{"compound": "IrRh2CoAl4", "space_group": "R-3m, no. 166", "system": "(10-10) surface plane, 4.8-Å-thick slab", "method": "r2SCAN+rVV10", "remark": "doubtful: it includes the strain energy of another functional's geometry", "specific surface energy [J m-2]": 2.64}
{"compound": "Sr2CaP4", "space_group": "Fdd2, no. 43", "system": "(0 1 0) surface plane, 12.8-Å-thick slab", "method": "HSE06", "specific surface energy [J m-2]": 0.52}
{"compound": "Ca2NbN3", "space_group": "C2/c, no. 15", "system": "(0 0 1) surface plane, 10.5-Å-thick slab", "method": "PBEsol", "specific surface energy [J m-2]": 1.44}
{"compound": "W2CoPt", "space_group": "I4/mmm", "system": "(100) surface, 5.6 Å film", "method": "BLYP", "remark": "doubtful: it includes the strain energy of another functional's geometry", "specific surface energy [J m-2]": 2.29}